Calculated properties

| formula | symmetry | case | theory | remark | surface energy [J/m²] |
|---|---|---|---|---|---|
| (20-1) monoclinic TiMnLiO₄ surface | C2/c, #15 | - | DFT (r2SCAN) | - | 0.92 |
| RaCaCrF7 | P21/c | (12-1) surface, no spin | r²SCAN+U | - | 0.40 |
| (101) tetragonal CdBaAsF surface | P4/nmm, #129 | - | r²SCAN+rVV10 | - | 0.77 |
| C14 MgCo2 | P63/mmc | (11-20) surface | DFT (r2SCAN) | - | 1.72 |
| (10-10) hexagonal GaHf₃C₂ surface | P6₃/mmc, #194 | - | DFT (r2SCAN) | - | 2.08 |
| NbMo6 | R-3m | (11-26) surface | DFT (r2SCAN) | - | 3.32 |
| (0001) hexagonal barium aluminate surface | P6₃, #173 | - | DFT (r2SCAN) | - | 1.21 |
| MgCo2O4 | Fd-3m | (211) surface, no spin | DFT (r2SCAN) | may be polar | 2.39 |
| CdGeAsP | I212121 | (012) surface | DFT (r2SCAN) | - | 0.66 |
| (11-23) rhombohedral Al₃MnTa₂ surface | R-3m, #166 | - | DFT (r2SCAN) | - | 2.23 |
| zinc-blende CdSe | F-43m | (331) surface | r²SCAN+rVV10 | may be polar | 0.64 |
| Mn2CrSbO6 | R3 | (0001) surface | DFT (r2SCAN) | - | 0.72 |
| (111) tetragonal Al₃Cr surface | I4/mmm, #139 | - | DFT (r2SCAN) | - | 1.52 |
| (001) monoclinic Y₃Te₂Se₂ surface | C2/m, #12 | - | r²SCAN+rVV10 | - | 0.53 |
| YNbNi2Sn2 | R3m | (0001) surface, no spin | DFT (r2SCAN) | may be polar | 1.42 |
| hexagonal terbium (Tb) | P6₃/mmc, #194 | (20-23)-oriented surface | r²SCAN+rVV10 | - | 1.24 |